With r²SCAN+rVV10, we obtain for K3NaV2O7 (No. 12) a ΔH_f of -2.50 eV per atom.

With HSE06, we obtain for magnesium zirconate (MgZrO3) (No. 161) a theoretical E_g (direct) of 6.46 eV.